| crystal | space group | theory | result |
|---|---|---|---|
| cubic Fe1 Mn1 W1 Zn1 | F-43m, no. 216 | PBEsol | net magnetization 0.2 μ_B/atom |
| tetragonal Al1 Ni12 Si3 | P4/mmm, no. 123 | r²SCAN | electronic density of states near the Fermi level (within about 0.4 eV) 0.726 states/eV per atom |